Simulation summary

When triclinic C7H12O10PbS (P-1, no. 2) is calculated with r2SCAN+rVV10, the electron mass (along a) is 2.0 m_e and the electron mass (at 13° from c) is 5.5 m_e.

We ran r2SCAN on monoclinic Gd4ZrO4Se4 (C2/m, no. 12) and found that its electron mass (along b) is 0.23 m_e, its electron mass (at 7° from a) is 1.2 m_e and its electron mass (at 7° from the normal to the ab plane) is 11 m_e.

When CuAu-ordered CuInTe2 (P-4m2) is calculated with r2SCAN+rVV10, the electron mass (in the ab plane) is 0.11 m_e and the electron mass (along c) is 0.12 m_e. As measured, CuInTe2 (I-42d) has an electron mass of 0.16 m_e (single crystal, density-of-states, from transport analysis, carrier concentration and mobility).

When orthorhombic CuCoF4 (Cmmm, no. 65) is calculated with r2SCAN+U, the electron mass (along b) is 1.8 m_e, the electron mass (along c) is 2.6 m_e and the electron mass (along a) is 3.0 m_e.

When tetragonal NdMnO4 (I41/amd, no. 141) is calculated with r2SCAN+U, the electron mass (in the ab plane) is 10 m_e and the electron mass (along c) is 4.4 m_e.

We ran r2SCAN on trigonal RbSb(AsO4)2 (P-3, no. 147) and found that its electron mass (in the ab plane) is 0.55 m_e and its electron mass (along c) is 0.95 m_e.

When Li2FeTeO6 (P1) is calculated with r2SCAN+U, the electron mass (along c) is 1.6 m_e and the electron mass (at 5° from a) is 7.6 m_e.

We ran r2SCAN+rVV10 on UP2S7 (Fddd) and found that its electron mass (along b) is 26 m_e and its electron mass (along a) is 35 m_e.

We ran r2SCAN+U on monoclinic K3BiNi2O6 (C2/m, no. 12) and found that its electron mass (at 9° from a) is 0.54 m_e, its electron mass (along b) is 0.58 m_e and its electron mass (at 9° from the normal to the ab plane) is 0.74 m_e.

When monoclinic MnBrCl (C2/m, no. 12) is calculated with r2SCAN+U+rVV10, the electron mass (along b) is 0.71 m_e.

We ran r2SCAN on triclinic Hf15SiO32 (P1, no. 1) and found that its electron mass (at 16° from [110]) is 1.8 m_e, its electron mass (at 17° from [1−11]) is 2.3 m_e and its electron mass (at 16° from [1−1−1]) is 11 m_e.

When triclinic C8H5N4NaO4 (P-1, no. 2) is calculated with r2SCAN+rVV10, the electron mass (at 12° from a) is 3.0 m_e and the electron mass (at 18° from c) is 8.5 m_e.

When triclinic RbH3As4O12 (P1, no. 1) is calculated with r2SCAN, the electron mass (at 14° from a) is 0.48 m_e, the electron mass (at 12° from [01−1]) is 0.59 m_e and the electron mass (at 15° from [111]) is 0.72 m_e.

We ran r2SCAN+rVV10 on orthorhombic InBr2F (Immm, no. 71) and found that its electron mass (along a) is 0.23 m_e, its electron mass (along c) is 0.37 m_e and its electron mass (along b) is 0.50 m_e.

We ran r2SCAN on trigonal BiInTeO6 (P-31c, no. 163) and found that its electron mass (in the ab plane) is 0.46 m_e and its electron mass (along c) is 0.71 m_e.

We ran r2SCAN on NaAgPdCl6 (P42nm) and found that its electron mass (in the ab plane) is 0.62 m_e and its electron mass (along c) is 16 m_e.